formula  space group  system  theory  remark  result
monoclinic hafnium(IV) oxide  P2_1/c, no. 14  Ta-N pair (Ta_Hf–N_i)  PBE0  Ta_Hf–N_i can rearrange into a lower defect  transition level above valence band (+4/+3) 1.52 eV; transition level above valence band (+3/+2) 2.18 eV; transition level above valence band (+2/0) 2.57 eV; transition level above valence band (-3/-4) 6.06 eV
wurtzite ZnO  P63mc  F on O's site next to Si on Zn's site  PBE0  F_O–Si_Zn(+1) has rearranged away from the named sites; at or just beyond a band edge in HSE06  transition level above valence band (+3/+1) 3.00 eV; transition level below conduction band (+3/+1) 0.21 eV